DFT results

Q: What does r2SCAN give for the (010) surface of orthorhombic As3Pd2Sr3 (Cmcm)?
A: The E_vac − E_F is 3.30 eV.

Task: estimate the r2SCAN+rVV10 result for the (10-12) surface of BaBeSi (P63/mmc).
Answer: E_vac − E_F 2.79 eV

Task: estimate the r2SCAN result for the (001) surface of orthorhombic InLaNi2 (Pmma) (no spin).
Answer: E_vac − E_F 3.56 eV

Task: estimate the r2SCAN result for the (101) surface of tetragonal GaZr2 (I4/mcm).
Answer: E_vac − E_F 3.59 eV

Q: What does r2SCAN+rVV10 give for the (100) surface of monoclinic Hf2N2Po (P2_1/m)?
A: The E_vac − E_F is 4.38 eV.

Q: What does r2SCAN give for the (10-12) surface of hexagonal AcGePd (P6_3/mmc)?
A: The E_vac − E_F is 3.56 eV.

Q: What does r2SCAN+rVV10 give for the (10-11) surface of AlB2-type Ni2Th (no spin)?
A: The E_vac − E_F is 3.36 eV.

Q: What does PBE give for the (001) surface of tetragonal Ba4Pb4Y3 (P-42m)?
A: The E_vac − E_F is 1.79 eV.

Task: estimate the r2SCAN result for the (103) surface of YPd2Si2 (I4/mmm).
Answer: E_vac − E_F 4.12 eV

Q: What does PBE give for the (10-10) surface of hexagonal La5Pb3Se (P6_3/mcm)?
A: The E_vac − E_F is 3.80 eV.

Q: What does r2SCAN give for the (110) surface of cubic AuBiLa (F-43m)?
A: The E_vac − E_F is 3.78 eV.

Task: estimate the PBE result for the (110) surface of cubic Ni2SbZr (Fm-3m) (no spin).
Answer: E_vac − E_F 4.08 eV

Task: estimate the r2SCAN+rVV10 result for the (001) surface of tetragonal ordered NbGe0.5Si0.5Sb (P-4m2).
Answer: E_vac − E_F 4.97 eV

Q: What does r2SCAN give for the (101) surface of KPdPb (Pnma)?
A: The E_vac − E_F is 2.27 eV.

Task: estimate the r2SCAN result for the (110) surface of rutile TaO2 (P42/mnm).
Answer: E_vac − E_F 3.68 eV

Task: estimate the r2SCAN result for the (110) surface of cubic AuTlY (F-43m).
Answer: E_vac − E_F 3.77 eV

Q: What does r2SCAN give for the (0001) surface of Ca2Ir2I (P-6m2)?
A: The E_vac − E_F is 4.07 eV.

Task: estimate the r2SCAN+rVV10 result for the (111) surface of cubic Ba2Rh (Fm-3m).
Answer: E_vac − E_F 2.18 eV

Q: What does r2SCAN give for the (0001) surface of rhombohedral Ac4As2KTe3 (R-3m)?
A: The E_vac − E_F is 1.24 eV.

Task: estimate the r2SCAN+rVV10 result for the (01-11) surface of SrAl2H2 (P-3m1).
Answer: E_vac − E_F 3.73 eV

Task: estimate the r2SCAN result for the (101) surface of orthorhombic LaRhSb (Pnma).
Answer: E_vac − E_F 2.69 eV

Q: What does r2SCAN give for the (211) surface of cubic Mo3Sc (Pm-3n)?
A: The E_vac − E_F is 3.62 eV.

Task: estimate the PBE result for the (001) surface of tetragonal PtW (P4/mmm).
Answer: E_vac − E_F 4.44 eV

Task: estimate the r2SCAN result for the (113) surface of Sr3Rh8B6 (Fmmm).
Answer: E_vac − E_F 3.01 eV